1. Pu2MgCs2S6 (C2/m, No. 12): r2SCAN+rVV10 closest Mg–S contact distance 2.66 angstrom, closest Pu–S contact distance 2.69 angstrom, closest Cs–S contact distance 3.47 angstrom
2. Pt6RhTi (P4/mmm, No. 123): r2SCAN ρ × λ (worst axis) 13.8 ×10⁻¹⁶ Ω m²
3. Ga4Ir2ScY (Amm2, No. 38): r2SCAN ⟨q_Bader⟩(Y) 1.73 e, ⟨q_Bader⟩(Sc) 1.63 e, ⟨q_Bader⟩(Ir) -1.73 e, ⟨q_Bader⟩(Ga) 0.02 e
4. lithium thiocyanate (Pnma, No. 62): r2SCAN volume 15.1 Å3/atom